DFT results

When InAs (F-43m) is measured, the ionisation energy is 5.31 eV (photothreshold). r²SCAN gives the (001) surface plane of InAs (indium monoarsenide) in P4₂/mnm, #136 (10.8 Å thick layer) an ionization potential of 5.05 eV. rSCAN predicts that substitutional germanium on the phosphorus site in Al₂In₂PSb₃ in P4̄m2, #115 (1 out of 4) has a calculated widest gap near the Fermi level of 0.739 eV and a calculated gap between filled and empty levels of 0.000 eV. GGA-PBEsol predicts that substitutional scandium on the barium site in tetragonal barium tungsten oxide (1 out of 8) (remark: doubtful: the cell isn't fully relaxed) has a net spin moment of the cell of 1 μB and a largest spin moment on one atom of 0.181 μB. r²SCAN+D3(BJ) predicts that the (001) surface plane of Ga₄SiO₈ in C2/m, #12 (15.1 Å thick layer) has an electron affinity of 5.13 eV. r²SCAN predicts that the neutral oxygen self-interstitial in HfGeO₄ (hafnium germanate) in P2₁2₁2, #18 (24-atom simulation cell, with respect to the elemental phases) has a formation energy of 2.20 eV. optPBE-vdW predicts that substitutional iridium on the cobalt site in Al₃CoSc₄ in P4/mmm, #123 (1 out of 4) has a density of states within about 0.4 eV of the Fermi level of 0.510 states/eV per atom, a spin polarisation near the Fermi level of 5.83 %, a net spin moment of the cell of 2.384 μB and a largest spin moment on one atom of 1.032 μB. SCAN0 predicts that substitutional arsenic on the selenium site (site 3 of 5) in Zr₂HfSSe₅ in P3m1, #156 (1 out of 20) (remark: doubtful) has a calculated widest gap near the Fermi level of 0.845 eV, a net spin moment of the cell of 0.000 μB and a largest spin moment on one atom of 0.000 μB. GGA-PBEsol predicts that the (101) surface of Fe2Co4CGe2 in I4/mmm (4.1 Å film) has a surface energy of 2.00 J/m². PET-OMAD-S (machine-learned potential) predicts that the (010) surface plane of Sn₂BaTe₃ in P1̄, #2 (20.9 Å thick layer) has a surface energy of 0.33 J/m². r²SCAN predicts that Pd4In3Al in R3 has a density of states within about 0.4 eV of the Fermi level of 0.283 states/eV per atom. GGA-PBEsol gives the (010) surface plane of ordered Ge₀.₇₅Si₀.₂₅C in Cm, #8 (16.3 Å thick layer) a surface energy of 0.86 J/m². DFT-LDA gives the (010) surface plane of Al₂Ga₃As₄Sb in Cm, #8 (8.2 Å thick layer) (remark: doubtful: it includes the strain energy of another functional's geometry) a surface energy of 0.78 J/m². HSE predicts that a neutral C interstitial in Ag2CuAl in P2/m (32-atom cell, from the pure elements) (remark: doubtful: it includes the strain energy of another functional's geometry) has a formation energy of 2.78 eV. r²SCAN predicts that the (11-20) surface of Co3Pd3Ni in R3m (3.9 Å film) has a density of states within about 0.2 eV of the Fermi level of 0.733 states/eV per atom, a spin polarisation near the Fermi level of -65.42 % and a largest spin moment on one atom of 2.207 μB. GGA-PBEsol gives a (110) slab of Zn₄Cr (~13 Å thick ({210} of the parent cubic lattice), outermost Zn replaced by Ag) a work function of 4.29 eV. DFT-LDA predicts that the (001) surface plane of NaCl-type neptunium mononitride (9.6 Å thick layer) has a work function of 2.89 eV. HSE06@PBE predicts that the (110) surface plane of ordered CdSe₀.₅Te₀.₅ in Pmn2₁, #31 (8.0 Å thick layer) has a calculated smallest direct gap of 1.740 eV. HSE03 gives the (001) surface plane of filled β-Mn-type Pd₂Mo₃N (6.8 Å thick layer) a work function of 4.31 eV. AM05 gives substitutional rhodium on the aluminum site (4-fold site) in Ca₂Al₂O₅ (C2A) in Ima2, #46 (1 out of 8) a net spin moment of the cell of 2 μB and a largest spin moment on one atom of 1.208 μB. r²SCAN-L predicts that the (100) surface plane of HfNiAs₂ in P4/nmm, #129 (9.5 Å thick layer) has a density of states within about 0.2 eV of the Fermi level of 0.677 states/eV per atom. r²SCAN predicts that Si substituting for As in Cs3Na3As2 in R-3m (1 in 8) (remark: doubtful: the cell's symmetry or starting geometry may have kept it from a lower structure) has a mean distance from the doped site to its 3 nearest neighbours of 2.952 Å. r²SCAN predicts that substitutional manganese on the cobalt site (next to 6 Co, 2 Ir and 4 W) in Co₂IrW in Ama2, #40 (1 out of 16) (remark: doubtful) has a net spin moment of the cell of 16.02 μB. SG4 predicts that the (112̄0) surface plane of SrLi₂Se₂ in P3̄m1, #164 (8.6 Å thick layer) has a surface energy of 0.57 J/m². GGA-PBEsol predicts that substitutional gallium on the silicon site in AlCo₂Si₂ in P3̄m1, #164 (1 out of 18) has a density of states within about 0.4 eV of the Fermi level of 0.375 states/eV per atom. HSE predicts that Ga₂AuSc₃ in P4/mmm, #123 (remark: doubtful) has a density of states within about 0.2 eV of the Fermi level of 0.437 states/eV per atom. GGA-PBEsol predicts that Rb2KAg3Sb2 in R-3m has a calculated widest gap near the Fermi level of 1.243 eV and a calculated gap between filled and empty levels of 1.243 eV. GGA-PBEsol gives Mo₆W in I4/mmm, #139 an elastic constant C33 of 504.0 GPa, an elastic constant C44 of 112.0 GPa, a Poisson's ratio (Hill average) of 0.302, a longitudinal speed of sound in a polycrystal of 6.267 km/s, a transverse speed of sound in a polycrystal of 3.336 km/s and an elastic Debye temperature of 446.3 K. WC gives the (0001) surface of Mg2In7 in P-31m (21.9 Å film) (remark: doubtful: it includes the strain energy of another functional's geometry) a surface energy of 0.64 J/m². HSE gives ScGaIn₂O₆ in P1, #1 a calculated band gap of 3.64 eV. DFT-LDA predicts that a neutral gallium-on-antimony antisite in GaCa₄Sb in P4/mmm, #123 (24 atoms/cell) has a density of states within about 0.4 eV of the Fermi level of 0.667 states/eV per atom. TASK predicts that BaTiPN in P4/nmm has a density of states within about 0.4 eV of the Fermi level of 0.092 states/eV per atom. MS1 gives ZrPtSSe3 in Pm (remark: doubtful) a mean electron effective mass of 0.46 electron masses.